We ran DFT-r2SCAN on Sc₂Ti₂Sn₂O (I4/mmm, #139) and found that its Sn 5p PDOS per atom integrated over occupied states is 3.3, its centre of gravity of the occupied Sn 5p states with respect to the Fermi energy is -2.63 eV, its O 2p PDOS per atom integrated over occupied states is 4.9 and its centre of gravity of the occupied O 2p states with respect to the Fermi energy is -7.19 eV.